{"formula": "Ca5H5BrCl9", "sg": "P1, #1", "case": "near configuration", "xc": "r2SCAN", "remark": "doubtful: it includes the strain energy of another functional's geometry", "energy of the pair relative to the two isolated defects [eV]": -0.001}
{"formula": "In2Ti5As", "sg": "Fmmm, #69", "xc": "PBEsol", "average volume per atom [A^3/atom]": 16.8}
{"formula": "LTO CuLa2O4", "case": "Al-on-Cu substitution, 1/4 substitution", "xc": "HSE06", "substitution energy E_sub [eV]": -6.02}
{"formula": "Zn6S5Se (100)", "sg": "C2, #5", "case": "11.5 Å thick", "xc": "PBEsol", "calculated energy gap [eV]": 2.18}
{"formula": "ZnCu2Au", "sg": "I4/mmm, #139", "xc": "HSE06", "remark": "doubtful: it includes the strain energy of another functional's geometry", "formation energy from the elements [eV atom⁻¹]": -0.14}
{"formula": "FeY7I12", "sg": "R-3, #148", "case": "Zr-on-Y substitution (6-fold site), 1/14 substitution", "xc": "PBEsol", "mean density of states in a window of roughly ±0.4 eV centred on E_F [states/eV per atom]": 0.483, "spin polarisation of the electronic states near the Fermi level [%]": -26.85, "net spin magnetization integrated over the cell [μB]": 1.002, "largest single-site spin moment (m_max) [μB]": 1.041}
{"formula": "Fe2La2P2N", "sg": "C2/m, #12", "xc": "PET-OMat-S (machine-learned potential)", "incompressibility [GPa]": 115}
{"formula": "Pt14CoV", "sg": "P4/mmm, #123", "case": "neutral Co antisite on the Pt site (site 3 of 5), 32-atom simulation cell", "xc": "r2SCAN", "spin polarisation of the electronic states near the Fermi level [%]": 2.48, "largest single-site spin moment (m_max) [μB]": 2.322}
{"formula": "NbHfAlO6 (100)", "sg": "P42nm, #102", "case": "9.3 Å thick", "xc": "LDA", "remark": "doubtful: it includes the strain energy of another functional's geometry", "surface energy γ [J m⁻²]": 1.47}
{"formula": "ordered Cd0.5Hg0.5Te (110)", "sg": "I-42d, #122", "case": "9.2 Å thick", "xc": "MACE-MPA-0 (machine-learned potential)", "surface energy γ [J m⁻²]": 0.12}
{"formula": "Hf4C2SbAs", "sg": "P-6m2", "case": "Zr substituting for Hf (site 1 of 2), 1 in 16", "xc": "rev-vdW-DF2", "mean density of states in a window of roughly ±0.4 eV centred on E_F [states/eV per atom]": 0.439}
{"formula": "ordered HgS0.25Se0.5Te0.25", "sg": "I-42m, #121", "case": "neutral S vacancy, 32-atom simulation cell", "xc": "r2SCAN", "average outward relaxation of the first-neighbor shell around the defect [Å]": -0.577, "largest displacement magnitude among host-lattice atoms [Å]": 0.578}
{"formula": "SnNi2Y2", "sg": "Immm, #71", "xc": "PBEsol", "average volume per atom [A^3/atom]": 19.3}
{"formula": "W4Ta2PS9Se2", "sg": "P1, #1", "case": "well-separated dopants", "xc": "rev-vdW-DF2", "remark": "doubtful: it includes the strain energy of another functional's geometry", "energy of the pair relative to the two isolated defects [eV]": -0.013}
{"formula": "CuIrBa2", "sg": "R3m, #160", "case": "Au-on-Cu substitution, 1/7 substitution", "xc": "r2SCAN", "a-axis lattice constant [Å]": 4.421, "c-axis lattice parameter [Å]": 25.44, "average of the 3 shortest interatomic distances from the doping site [Å]": 2.704, "atomic volume change ΔΩ/Ω_0 [%]": 1.542}
{"formula": "rock-salt ScSe", "case": "Pt-on-Sc substitution, 1/16 substitution", "xc": "rev-vdW-DF2", "mean density of states in a window of roughly ±0.4 eV centred on E_F [states/eV per atom]": 0.599}